| crystal | space group | case | method | result |
|---|---|---|---|---|
| As1 Ca1 Zr1 | I4/mmm, no. 139 | - | r²SCAN | interband ε2 (0.5 eV) 28; interband ε2 (0.75 eV) 23; interband ε2 (1 eV) 17; interband ε2 (1.25 eV) 8.6; interband ε2 (1.5 eV) 7.9; interband ε2 (2 eV) 6.7 |
| Ce2 Cl1 N1 O1 | P3m1, no. 156 | - | r²SCAN | net moment 0.00 μB per atom |
| TiMoIr6 | P-6m2 | 193Ir Mössbauer spectrum | r²SCAN | mean isomer shift against Ir metal 0.62 mm/s |
| Cr1 Mn2 Pt1 | P4/mmm, no. 123 | - | r²SCAN | permittivity at 633 nm (ε1) 4.3; permittivity at 633 nm (ε2) 31 |